Calculated properties

When Sn6PbGeSi4 (C222, No. 21) is calculated with PBEsol+D3 (remark: doubtful: it includes the strain energy of another functional's geometry), the ΔH_mix relative to Sn3GeSi2 (I-4m2) and Sn3PbSi2 (I-4m2) is 3.588 meV/atom.
When the (10-11) surface of HgAs2 (P-3m1) (8.4 Å film) is calculated with PBEsol (remark: doubtful), the E_vac − E_F is 4.56 eV.
We ran PET-MAD-S 1.6 (machine-learned potential) on Nb6Cu7 (R-3m, No. 166) and found that its min. optical phonon freq. at Γ (imag. as negative) is 83.75 cm-1.
We ran r2SCAN on the (11-20) surface of HfTi2C2N (P3m1) (6.2 Å film) and found that its mean NN distance is 2.026 angstrom, its slab thickness d between the centres of the outermost atoms is 4.697 angstrom and its shortest interatomic distance is 1.965 angstrom.
We ran SCAN+rVV10 on the point defect In_{Te} in SnTeS4 (Pmn21, No. 31) (1 in 4) and found that its ΔE_sub is -1.34 eV.
When the (0001) surface of Ti4Al3 (P63/m) (11.2 Å film) is calculated with PBEsol, the computed bandgap energy is 0.00 eV.
When the (001) facet of ZrTiN2 (I41/amd, No. 141) (10.9 Å film) is calculated with SCAN+rVV10, the E_vac − E_F is 2.37 eV.
We ran PBEsol on MgHf3N (Cmcm, No. 63) and found that its bulk modulus B_0 is 121 GPa.
When Cr8B3C (C2, No. 5) is calculated with PET-OMat-S (machine-learned potential), the ΔH_f is -0.29 eV per atom.
When the point defect C_{Si} (7-fold site) in Fe3Al2Si3 (P-1, No. 2) (8.33% C) is calculated with HSE06, the cell parameter a is 4.484 angstrom, the b is 6.252 angstrom, the c is 7.322 angstrom, the avg. dopant–NN distance (7 neighbors) is 2.269 angstrom and the per-atom volume change ΔV/V_0 is -1.566 %.
We ran r2SCAN on MgY3Pd2CuAl2 (Amm2, No. 38) and found that its ΔH_f is -0.71 eV per atom.
When the (100) surface of HfNiGe2 (P4/nmm) (7.6 Å film) is calculated with SOGGA, the D(E) averaged from about 0.2 eV below to about 0.2 eV above E_F is 0.653 states/eV per atom.
When the point defect Ge_{In} in CrVO4-type InPO4 (1 in 6) is calculated with HSE06, the ΔE_sub is 2.81 eV.
We ran PBEsol on a slab cut parallel to the (11-20) plane of GdCuO2 (about 7 Å thick (on the ordered crystal's own axes), with Co for the outermost Gd) and found that its total magnetic moment per atom is 1.38 μB per atom.
We ran SevenNet-l3i5 (machine-learned potential) on HfTi2CrC4 (C2/m) and found that its bulk modulus B_0 is 241 GPa.
We ran MACE-MPA-0 (machine-learned potential) on the point defect Ru_{Te} (q = 0) in RuSeTe (P213, No. 198) (24-atom cell, from the pure elements) and found that its E_form is 3.44 eV.